When CdI2 on HfSe2 is calculated with HSE06 with r2SCAN's spin-orbit shift, the computed band gap Eg of the bottom layer is 1.13 eV and the computed band gap Eg of the top layer is 3.12 eV.

We ran r2SCAN+rVV10 on a LaOBr/HgI2 heterobilayer and found that its interface binding energy is 8.18 meV Å⁻², its vertical distance between the layers is 3.61 Å and its dipole-induced potential step at the interface is -0.0374 eV.

We ran r2SCAN+rVV10 on Rh(001) deposited on La2SiO5(−101) (X1 oxyorthosilicate structure) and found that its interface distance d_int is 1.61 Å.

We ran r2SCAN+rVV10 with HSE06 band edges on Nb5B6(010)/Sr3SiO5(101) (remark: this method failed a lab check: a barrier's change between two metals on one substrate) and found that its n-type Schottky barrier height is 1.72 eV and its p-type Schottky barrier height is 3.90 eV.

We ran r2SCAN+rVV10 on CaBr2(110) grown on hexagonal MoTe2(0001) and found that its work of interfacial separation is 0.173 J/m2, its d_min (film–substrate) is 3.57 Å and its interfacial dipole shift is 0.0146 eV.

We ran r2SCAN+rVV10 on P21/c ZrO2(110) on P212121 BaSiO3(001) and found that its work of interfacial separation is 1.25 J/m2, its d_min (film–substrate) is 2.20 Å and its interfacial dipole shift is 1.78 eV.

We ran HSE06+SOC on a Cd0.9375Zn0.0625Te/Hg0.375Cd0.3125Mg0.3125Te heterostructure on a (001) CdTe substrate and found that its CBM of the second layer relative to the first layer is -0.196 eV, its VBM of the first layer relative to the second layer is 0.00798 eV, its computed band gap Eg of the first layer is 1.27 eV and its computed band gap Eg of the second layer is 1.08 eV.

We ran r2SCAN on the interface between Pt3Mo and amorphous Al2O3 (remark: a learned potential made the glass; this method failed a lab check: effective work function on HfO₂) and found that its effective workfunction Φ_eff is 4.97 eV.

When Mg(0001) grown on SrPd2(111) is calculated with r2SCAN+rVV10, the work of interfacial separation is 1.73 J/m2, the d_min (film–substrate) is 2.70 Å and the contact potential difference V_CPD is 0.996 eV.

When Ge1 Mg1 Sr1 (space group P4/nmm, No. 129) is calculated with r2SCAN, the formation energy is -0.64 eV atom⁻¹.

We ran r2SCAN on Al2 C1 Nb3 (space group P4_132, No. 213) and found that its density is 6.41 g cm⁻³, its signed distance to the hull of all other phases (positive above) is -24 meV/atom, its cohesion energy is 6.24 eV atom⁻¹ and its electronic density of states at the Fermi level N(EF) is 0.29 per eV per atom.

When MgSiN2(100) grown on hexagonal MoTe2(0001) is calculated with r2SCAN+rVV10, the work of interfacial separation is 0.505 J/m2, the d_min (film–substrate) is 3.14 Å and the interfacial dipole shift is -0.0831 eV.

When In0.0625Ga0.9375As0.1875Sb0.8125/In0.6875Ga0.3125As0.6875Sb0.3125 on InP0.8125Sb0.1875(001) is calculated with HSE06+SOC, the CBM of the second layer relative to the first layer is -0.524 eV, the VBM of the first layer relative to the second layer is 0.212 eV, the computed band gap Eg of the first layer is 0.504 eV and the computed band gap Eg of the second layer is 0.192 eV.

When PtSi(011) grown on K(110) is calculated with r2SCAN+rVV10, the work of interfacial separation is 1.32 J/m2, the d_min (film–substrate) is 3.24 Å and the contact potential difference V_CPD is 2.57 eV.

We ran r2SCAN+rVV10 on V(100) grown on TiN(100) and found that its work of interfacial separation is 4.82 J/m2, its d_min (film–substrate) is 1.95 Å and its contact potential difference V_CPD is 1.02 eV.

When Fm-3m Ni(111) on Pm-3m Ni3Ge(111) is calculated with r2SCAN+rVV10, the work of interfacial separation is 4.48 J/m2, the d_min (film–substrate) is 2.46 Å and the contact potential difference V_CPD is -0.158 eV.